Computed values

[ωB97M-V/C-PCM//B3LYP-D4] aqueous oxidation of the Si-Sb bond of SiH2(OH)-SbH2 (a cluster model of antimony-doped silicon) by peracetic acid, stepwise oxidative pathway, 1 M etchant, 3 added explicit waters (remark: this method missed its lab check): log10 of the pseudo-first-order Eyring rate constant per bond in s⁻¹ at 25 °C and 1 mol/L etchant = -3.8